Task: estimate the GGA-PBEsol result for the (1 0 0) facet of Al2ScTa (Pmn21, orthorhombic) (film 3.8 angstroms in thickness).
Answer: E_surf 1.81 J/m²

Q: What does PET-MAD-S 1.6 (machine-learned potential) give for a neutral B interstitial in titanium monoselenide (TiSe) (P63/mmc, hexagonal) (36-site supercell, μ_Ti at the Ti-rich limit)?
A: The defect formation enthalpy ΔH_f is 2.37 eV.

Q: What does r2SCAN meta-GGA give for a (001)-oriented film of zirconium germanate (ZrGeO4) (≈10 Å thick, O → Se substitution at the outermost O sites)?
A: The IP is 5.07 eV.

Q: What does MACE-MPA-0+D3(BJ) (machine-learned potential) give for ordered GaP0.6As0.4 (I-4m2, tetragonal)?
A: The V/N is 21.3 Å^3/atom.